DFT results

Formula & Symmetry & Theory & Highest magnetic moment on any atom [μB] & Magnetic polarization J [T] & Energetic preference for ferromagnetism over the lowest-lying alternative ordering [meV per magnetic atom] \\
\hline
ZrSc$_2$CoO$_6$ & I4/mmm & r2SCAN+U & 2.56 & 0.00 & -72 \\